the reaction SiHOC(CH3)(CHC(CH3)(O))* → acac* + SiH* on Ni/Si-terminated NiSi(010) (axes b < a < c) (acac: acetylacetonate) was studied in rev-vdW-DF2 (remark: this method missed its lab check), where its transition-state energy relative to the adsorbed reactant equals 0.06 eV. the reaction Ti(CH3NCH2)(N(CH3)2)Cl2* → Ti(N(CH3)2)Cl2* + CH3NCH2* on Al-terminated γ-TiAl(110) was studied in optB88-vdW//rev-vdW-DF2 (remark: the same calculation in rev-vdW-DF2 missed its lab check), where its transition-state energy relative to the adsorbed reactant equals 0.63 eV. CH₂C(CH)CH* dissociation to CH₂CCH* + CH* over the Ru/Si-terminated CsCl-type RuSi(110) slab was studied in rev-vdW-DF2 (remark: this method missed its lab check), where its transition-state energy relative to the adsorbed reactant equals 1.05 eV. the surface dissociation step Ti(NH₃)Br₂* + * → Ti(NH₃)Br* + Br* on N/Ti-terminated TiN(100) was studied in RPBE//rev-vdW-DF2 (remark: the top lies below the separated reactants or products), where its transition-state energy relative to the adsorbed reactant equals 0.79 eV. the elementary step *SiI₃ → *SiI₂ + *I on the Si/Ti-terminated (131) facet of TiSi₂ (C54 structure, a < b < c) was studied in r2SCAN+rVV10//rev-vdW-DF2 (remark: the same calculation in rev-vdW-DF2 missed its lab check; the path may rise further; the barrier may be far too high, as the path may not begin at the reactant's lowest pose; only an estimate, as no saddle converged; further bonds break past the saddle), where its transition-state energy relative to the adsorbed reactant equals 0.40 eV. Within r2SCAN+rVV10//rev-vdW-DF2, the surface reaction CH₃CHC(O)CCHC_ads → CH₂CHC(O)CCHC_ads + H_ads on single-crystal Mo(110) (remark: the same calculation in rev-vdW-DF2 missed its lab check) is found to have a transition-state energy relative to the adsorbed reactant of 0.32 eV. the reaction W((CH3)3CN)* → W(CH3C(CH2)(CH3)N)* + H* on Si-terminated tetragonal WSi2(112) was studied in RPBE//rev-vdW-DF2, where its transition-state energy relative to the adsorbed reactant equals 2.31 eV. Within RPBE//rev-vdW-DF2, the reaction CH2CH* → CH2* + CH* on Ru(0001) is found to have a transition-state energy relative to the adsorbed reactant of 1.02 eV.